The (010) surface of RbSbF3Br in P-1 (13.6 Å film) was studied in GGA-PBEsol, where its E_surf equals 0.15 J/m^2. Within r²SCAN, orthorhombic InGa3N2As2 in Cmm2 is found to have an a-axis lattice constant of 7.272 Å, a length of lattice vector b of 7.443 Å and a unit cell dimension c of 5.193 Å. A (010) film of Co2Ni3As2 (slab thickness of about 11 Å, indexed in the ordered cell, Co atoms nearest the surface replaced with Ru) was studied in N12, where its density of states within about 0.2 eV of the Fermi energy equals 1.009 states/eV per atom. Within DFT-LDA, the hexagonal MgNi(10-10) surface in P6_3/mmc (slab thickness = 4.3 Å) is found to have a density of states within about 0.2 eV of the Fermi energy of 0.791 states/eV per atom. rhombohedral germanium monotelluride in R-3m was studied in r2SCAN+rVV10, where its a-axis lattice constant equals 4.016 Å, its unit cell dimension c equals 24.43 Å, its density equals 5.845 g/cm^3, its avg. NN distance r_NN equals 2.749 Å and its mean interlayer distance equals 8.145 Å. In the lab, GeTe (rhombohedral, low-temperature, R3m) shows a density of 6.2 g/cm³ (experimental density). Neutral Cu in an interstitial position (Cu_i) in cubic Ba2TiSnO6 in Fm-3m (30-site supercell) was studied in GGA-PBEsol (remark: doubtful: the moment doesn't fit the electron count, so bands are partly filled on this k-mesh), where its total spin moment m_s of the cell equals 0.782 μ_B and its highest spin magnetic moment among all atomic sites equals 0.232 μ_B. Within MACE-MPA-0 (machine-learned potential), a Ge substitutional on Al (Ge_Al) (8-fold site) in rhombohedral HfNi4Al3 in R-3m (site fraction 1/12) is found to have a substitutional energy of 1.07 eV. Cd substituting for Hg (next to 1 S and 3 Se) in Hg3SSe2 in Cm (1 in 18) was studied in r²SCAN, where its substitutional energy equals -1.03 eV.